Simulation summary

AM05 run on (010) monoclinic ScIn2GaN4 surface in C2/m, film thickness 6.4 Å finished: E_vac − E_VBM = 4.39 eV
r2SCAN run on (010) orthorhombic TlGaO2 surface in Ima2, film thickness 4.0 Å finished: E_vac − E_VBM = 5.63 eV